Formula; Symmetry; Case; Theory; Remark; Result
BaTeSe2; P4mm, #99; -; HSEsol; -; density of states within about 0.4 eV of the Fermi energy 0.171 states/eV per atom
YScIn2N4; P2_1/m, #11; (010) face, d_slab = 5.0 Å; r2SCAN+SOC; doubtful: it includes the strain energy of another functional's geometry; E_surf 2.15 J/m2
η-Ti4Ni2O; -; F_{O} center, 1 out of 4; r²SCAN; -; energy of substitution 2.14 eV
MgCd4Te5; R3m, #160; (11-20) face, d_slab = 9.2 Å; r²SCAN; -; E_surf 0.29 J/m2
Hf5BN4; I4/m, #87; -; optB88-vdW; -; density of states within about 0.4 eV of the Fermi energy 0.253 states/eV per atom
Hf6NiGa2; P-62m, #189; -; LAK; -; density of states within about 0.4 eV of the Fermi energy 0.830 states/eV per atom
Li3Nb2VCo3Al3; Cc, #9; -; PBEsol; -; V/N 12.8 Å³/atom
LaAu5; P6/mmm, #191; -; PBEsol; -; density of states within about 0.4 eV of the Fermi energy 0.546 states/eV per atom
Y2Co3Rh; R-3m; -; PBEsol; not the ground state; V/N 15.2 Å³/atom
Mn2FeGe3; Cmmm, #65; -; r²SCAN; -; "density of states within about 0.4 eV of the Fermi energy 0.435 states/eV per atom; spin polarization P close to the Fermi level -3.37 %; largest local magnetic moment (spin contribution) 2.511 μ_B"
KScS2; R-3m; (11-20) surface, 7.6 Å film; HISS; -; CBM depth below vacuum 1.93 eV
SrAuZn2Sn; I4mm; neutral Sr vacancy, 25-atom cell; r²SCAN; -; density of states within about 0.4 eV of the Fermi energy 0.378 states/eV per atom
GaAl3N4; I-42m; neutral H interstitial, 40-atom cell, from the pure elements; r²SCAN; -; formation energy 3.64 eV
In4Te2SeS; R3m, #160; P_{Te} center (site 2 of 2), 1 out of 8; r2SCAN+D4; -; "calculated largest eigenvalue gap in the neighborhood of the Fermi level 0.392 eV; calculated energy separation between the highest filled and lowest empty states 0.000 eV"
Fe2Co2Ni; I4mm, #107; (100) face, d_slab = 7.4 Å; PBEsol; -; "density of states within about 0.2 eV of the Fermi energy 1.069 states/eV per atom; spin polarization P close to the Fermi level -59.16 %; largest local magnetic moment (spin contribution) 2.860 μ_B"
SrLaGa2; P21/m; (010) surface, 8.7 Å film; r²SCAN; -; E_surf 0.90 J/m2